Calculated properties

We ran PBEsol on Cs5CuO2Te (space group P4/mmm) and found that its VRH shear modulus G is 7.35 GPa, its VRH-averaged elastic modulus E is 19.68 GPa, its C11 is 34.88 GPa, its C12 is 9.46 GPa and its C13 is 14.27 GPa.